| Crystal | System | Method | Remark | Result |
|---|---|---|---|---|
| bare monoclinic HfO2(001) | ordered monolayer of the thiol C4H10S (R-SH → RS* + H*, R = butyl, H* on a surface anion) | optB88-vdW on rev-vdW-DF2 geometries | not checked against measurements; a small difference, which magnifies errors | reaction energy per added molecule (on going from 2.53 to 3.79 per nm², negative if favourable) -1.8 eV |
| amorphous MoO3 with 4.1 OH per nm² (a model of molybdenum's native oxide) | inhibitor layer of butanethiol (bound by BuSH + OH* → C4H9S* + H2O), 1.46 nm² cell | optB88-vdW//r²SCAN+rVV10 | r2SCAN+rVV10 missed its lab check on layers' densities and losses; one patch of a glass that a learned potential made; this layer may not form | reaction energy per added molecule (from 0 to 0.7 per nm²) -0.16 eV; reaction energy per added molecule (from 0.7 to 1.4 per nm²) -0.48 eV; reaction energy per added molecule (from 1.4 to 2 per nm²) -0.25 eV; reaction energy per added molecule (from 2 to 2.7 per nm²) -0.05 eV; reaction energy per added molecule (from 2.7 to 3.4 per nm²) -0.75 eV |
| bare α-Al2O3(0001) | ordered monolayer of the alcohol C18H38O (R-OH → RO* + H*, R = octadecyl, H* on a surface anion) | BEEF-vdW on rev-vdW-DF2 geometries | not checked against measurements; a small difference, which magnifies errors | reaction energy per added molecule (on going from 2.56 to 3.41 per nm², negative if favourable) -2.5 eV; reaction energy per added molecule (on going from 3.41 to 5.11 per nm², negative if favourable) -2.2 eV |
| clean Mo(110) | inhibitor layer of benzaldehyde (bound by benzaldehyde → C7H5O* + ½ H2), surface cell area 1.54 nm² | r²SCAN+rVV10 | this method missed its lab check on layers' densities and losses | reaction energy per added molecule (from 0 to 0.7 per nm²) -4.05 eV; reaction energy per added molecule (from 0.7 to 1.3 per nm²) -3.96 eV; reaction energy per added molecule (from 1.3 to 2 per nm²) -3.71 eV; reaction energy per added molecule (from 2 to 2.6 per nm²) -1.94 eV |
| clean Cu(111) | inhibitor layer of pyridine (bound by pyridine → C5H4N* + ½ H2), surface cell area 1.48 nm² | rev-vdW-DF2//r²SCAN+rVV10 | r2SCAN+rVV10 missed its lab check on layers' densities and losses; the full layer is unfavourable at 200 °C and 100 Pa | reaction energy per added molecule (from 4 to 4.7 per nm²) 0.21 eV; reaction energy per added molecule (from 4.7 to 5.4 per nm²) 1.12 eV |
| clean Ru(0001) | inhibitor layer of (dimethylamino)dimethyl(3,3,3-trifluoropropyl)silane (bound by SiMe2(C2H4CF3)(NMe2) → SiC7H15NF3* + ½ H2), surface cell area 1.57 nm² | r²SCAN+rVV10 | this method missed its lab check on layers' densities and losses | reaction energy per added molecule (from 0 to 0.6 per nm²) -1.74 eV; reaction energy per added molecule (from 0.6 to 1.3 per nm²) -1.43 eV; reaction energy per added molecule (from 1.3 to 1.9 per nm²) -1.23 eV; reaction energy per added molecule (from 1.9 to 2.5 per nm²) -0.18 eV |
| amorphous TiO₂ with 4.1×10¹⁴ OH/cm² | inhibitor layer of butanethiol (bound by BuSH + OH* → C4H9S* + H2O), surface cell area 1.46 nm² | HSE06-D3(BJ)//r²SCAN+rVV10 | r2SCAN+rVV10 missed its lab check on layers' densities and losses; one patch of a glass that a learned potential made | reaction energy per added molecule (from 0 to 0.7 per nm²) -0.40 eV; reaction energy per added molecule (from 0.7 to 1.4 per nm²) -0.09 eV; reaction energy per added molecule (from 1.4 to 2 per nm²) -0.16 eV |
| clean Pt(111) | inhibitor layer of bis(dimethylamino)dimethylsilane (bound by SiMe2(NMe2)2 → SiC6H17N2* + ½ H2), surface cell area 1.67 nm² | rev-vdW-DF2//r²SCAN+rVV10 | r2SCAN+rVV10 missed its lab check on layers' densities and losses; another form might fill its gaps | reaction energy per added molecule (from 0.6 to 1.2 per nm²) -0.97 eV; reaction energy per added molecule (from 1.2 to 1.8 per nm²) -0.33 eV |
| clean W(110) | inhibitor layer of 1-hexyne (bound by BuCCH → C6H9* + ½ H2), surface cell area 1.48 nm² | r²SCAN+rVV10 | this method missed its lab check on layers' densities and losses | reaction energy per added molecule (from 0 to 0.7 per nm²) -4.21 eV; reaction energy per added molecule (from 0.7 to 1.3 per nm²) -4.36 eV; reaction energy per added molecule (from 1.3 to 2 per nm²) -4.32 eV; reaction energy per added molecule (from 2 to 2.7 per nm²) -4.42 eV; reaction energy per added molecule (from 2.7 to 3.4 per nm²) -4.01 eV; reaction energy per added molecule (from 3.4 to 4 per nm²) -3.74 eV |
| bare monoclinic ZrO₂(1̄11) substrate | ordered monolayer of the thiol C12H10S (R-SH → RS* + H*, R = biphenyl-4-yl, H* on a surface anion) | optB88-vdW on rev-vdW-DF2 geometries | not checked against measurements; a small difference, which magnifies errors; at one density or more, protons moved, so the layer isn't quite the equation's product | reaction energy per added molecule (on going from 2.25 to 4.51 per nm², negative if favourable) -1.4 eV |
| methyl-terminated amorphous SiO₂ with residual OH (2.8 Si-CH₃ and 1.4 OH per nm²), a model of SiOCH | inhibitor layer of FC6H4NH2 (bound by FC6H4NH2 → C6H5NF* + H*, opening a bond of the surface), surface cell area 1.45 nm² | HSE06-D3(BJ)//r²SCAN+rVV10 | r2SCAN+rVV10 missed its lab check on layers' densities and losses; one patch of a glass that a learned potential made; the slab may have a lower form; this layer may not form | reaction energy per added molecule (from 0 to 0.7 per nm²) -1.02 eV; reaction energy per added molecule (from 0.7 to 1.4 per nm²) -0.94 eV; reaction energy per added molecule (from 1.4 to 2.1 per nm²) -0.27 eV; reaction energy per added molecule (from 2.1 to 2.8 per nm²) -0.33 eV; reaction energy per added molecule (from 2.8 to 3.4 per nm²) -0.34 eV; reaction energy per added molecule (from 3.4 to 4.1 per nm²) -0.04 eV |
| amorphous InGaZnO₄ with 6.9×10¹⁴ OH/cm² | inhibitor layer of butanethiol (bound by BuSH + OH* → C4H9S* + H2O), surface cell area 1.16 nm² | optB88-vdW//r²SCAN+rVV10 | r2SCAN+rVV10 missed its lab check on layers' densities and losses; one patch of a glass that a learned potential made; the slab has a lower form | reaction energy per added molecule (from 5.2 to 6 per nm²) 0.08 eV |
| (2×1) phase of H on Si(100) with all dimers doubly occupied (one H per dimer atom) | ordered monolayer of the alkene C8H7F9 (Si-H* + R-CH=CH2 → Si-CH2CH2R*, R = 1H,1H,2H,2H-perfluorohexyl) | BEEF-vdW on rev-vdW-DF2 geometries | not checked against measurements; a small difference, which magnifies errors | reaction energy per added molecule (on going from 2.26 to 3.38 per nm², negative if favourable) -1.6 eV |
| bare monoclinic WO3(001) | ordered monolayer of the sulfonic acid C10H5F17O3S (R-SO3H → RSO3* + H*, R = 1H,1H,2H,2H-perfluorodecyl, H* on a surface anion) | r²SCAN+rVV10 on rev-vdW-DF2 geometries | not checked against measurements; a small difference, which magnifies errors; at one density or more, protons moved, so the layer isn't quite the equation's product | reaction energy per added molecule (on going from 1.84 to 3.69 per nm², negative if favourable) -2.4 eV |
| pristine (100) surface of TiN | inhibitor layer of pyrrole (bound by pyrrole → C4H4N* + ½ H2), surface cell area 1.78 nm² | rev-vdW-DF2//r²SCAN+rVV10 | r2SCAN+rVV10 missed its lab check on layers' densities and losses | reaction energy per added molecule (from 0 to 0.6 per nm²) -1.03 eV; reaction energy per added molecule (from 0.6 to 1.1 per nm²) -1.07 eV; reaction energy per added molecule (from 1.1 to 1.7 per nm²) -0.99 eV; reaction energy per added molecule (from 1.7 to 2.2 per nm²) -1.04 eV; reaction energy per added molecule (from 2.2 to 3.4 per nm²) -0.89 eV; reaction energy per added molecule (from 3.4 to 3.9 per nm²) -0.49 eV |
| pristine (111) face of Cu₂O | ordered monolayer of the thiol C12H23F3S (R-SH → RS* + H*, R = 12,12,12-trifluorododecyl, H* on a surface anion) | optB88-vdW on rev-vdW-DF2 geometries | not checked against measurements; a non-stoichiometric surface may be more stable; a small difference, which magnifies errors; at one density or more, includes a rearrangement of the surface | reaction energy per added molecule (on going from 2.15 to 3.23 per nm², negative if favourable) -2.7 eV |